Computed values

Task: estimate the HSE result for V_{Ge} in hexagonal GeO2 (charge -3, spin 1/2, about C1 symmetry, nucleus: Ge with 4 O at 1.73 to 1.77 Å, 1.77 Å from the atom with the most spin) (remark: this charge is never the stable one).
Answer: quadrupole coupling eQVzz/h of ⁷³Ge 10.0 MHz, field-gradient asymmetry η 0.83, net spin on the atom (in its Voronoi cell) -0.007 electrons, net s spin on the atom (in its PAW sphere) -0.008 electrons, net p spin on the atom (in its PAW sphere) -0.014 electrons and net d spin on the atom (in its PAW sphere) 0.008 electrons